{"compound": "ordered Y2HfAs2.5P0.5", "space_group": "Cm", "method": "BEEF-vdW", "density of states within about 0.4 eV of the Fermi level [states/eV per atom]": 0.290}
{"compound": "Mo2CuAl9", "space_group": "P312", "system": "neutral Cu-on-Mo antisite defect (Cu_{Mo}) (next to 12 Al), supercell of 36 atoms", "method": "r2SCAN", "density of states within about 0.4 eV of the Fermi level [states/eV per atom]": 0.379}
{"compound": "NbVAl6", "space_group": "P4/mmm", "system": "W-on-vanadium substitution (W_{V}), 1 out of 4", "method": "WC", "density of states within about 0.4 eV of the Fermi level [states/eV per atom]": 0.253}
{"compound": "GeSn2C3", "space_group": "P1", "method": "r²SCAN+rVV10", "density of states within about 0.4 eV of the Fermi level [states/eV per atom]": 0.221}